| formula | symmetry | case | method | remark | specific surface energy [J/m2] | measured |
|---|---|---|---|---|---|---|
| Sc4TeS2(130) surface | Cmcm | - | GGA-PBEsol | - | 0.78 | - |
| cubic InAs(100) surface | F-43m | - | r²SCAN+rVV10 | - | 0.87 | InAs (F-43m): surface energy = 0.43 J/m² (single crystal, (110) face, indentation) |
| LiSc2O3(010) surface | Cmmm | - | r²SCAN+rVV10 | - | 1.25 | - |
| ScFe4Si2(210) surface | Pnnm | - | r²SCAN | - | 2.27 | - |
| Sr3Fe2O5 | Immm | (110) surface | r²SCAN+U | - | 0.91 | - |
| LiBa16Ag7Sc8O32(100) surface | I4/mmm | - | r²SCAN | - | 1.11 | - |
| Tl24Hg7CdBr40 | I-4m2 | (101) surface | r²SCAN | perhaps lowered by a distortion | 0.17 | - |
| Ta3Co3C(111) surface | Fd-3m | - | r²SCAN | - | 2.55 | - |
| Ag3BiSe4(211) surface | I-42m | - | r²SCAN+rVV10 | - | 0.35 | - |
| TaNb2Mo2(001) surface | Cmcm | - | r²SCAN | - | 2.67 | - |
| AgCuSe2(102) surface | P4_2/ncm | - | r²SCAN | - | 0.21 | - |
| Hf4NbN5(01-15) surface | R3m | - | r²SCAN | - | 2.02 | - |
| Cs2GeTe3O12(01-12) surface | R-3m | - | r²SCAN | - | 1.10 | - |
| K2BrCl(21-34) surface | R-3m | - | r²SCAN | - | 0.22 | - |
| SrAu4Cd2(001) surface | I4/mmm | - | r²SCAN | - | 0.85 | - |
| scheelite-type CaSeO4(121) surface | - | - | r²SCAN | - | 0.62 | - |
| Y4As3(01-18) surface | R-3m | - | r²SCAN+rVV10 | - | 0.90 | - |
| ZrBe8Sn7As16 | I-4 | (213) surface | r²SCAN | may be polar | 0.94 | - |
| CuBe2GaSe4(102) surface | I-4 | - | r²SCAN+rVV10 | - | 0.64 | - |
| Ta2Au(101) surface | P4_2/mnm | - | r²SCAN | - | 2.39 | - |
| LuCuS2(10-11) surface | P3m1 | - | r²SCAN | may be polar | 0.61 | - |
| Mn12Fe17(100) surface | I-43m | - | r²SCAN | - | 1.98 | - |
| HoCo4Ni(21-30) surface | P-6m2 | - | r²SCAN | - | 2.07 | - |
| TiCrAs2(10-12) surface | P-3m1 | - | r²SCAN | - | 1.36 | - |
| CsMgBr3(20-21) surface | P6_3/mmc | - | r²SCAN+rVV10 | - | 0.27 | - |
| Mg8Tl(100) surface | I4/mmm | - | r²SCAN | - | 0.71 | - |
| Gd5Pd2Sb(102) surface | I4/mcm | - | r²SCAN | - | 0.94 | - |
| Sr15BeCo8Nb8O48 | P1 | (110) surface, no spin | r²SCAN+U | may be polar | 1.75 | - |
| Ti3Nb2B6(010) surface | Cmmm | - | r²SCAN | - | 2.89 | - |
| W2Ni3Si | P63/mmc | (10-13) surface | r²SCAN | - | 3.11 | - |
| La3Sn(110) surface | Pm-3m | - | r²SCAN+rVV10 | - | 1.12 | - |
| diamond cubic Si(110) surface | - | - | r²SCAN+rVV10 | - | 1.86 | surface energy = 1.81 J/m² (single crystal, (110) face, double cantilever beam) |